compound	space group	system	functional	remark	surface energy per unit area [J m⁻²]
AgCaPdZn	No. 160	(11$\bar{2}$0) slab, 8.8 Å thick	DFT (LDA)	doubtful: it includes the strain energy of another functional's geometry	1.12
SrAu2Al2	I4/mmm	(100) surface, 4.3 Å film	DFT-PBEsol	-	1.15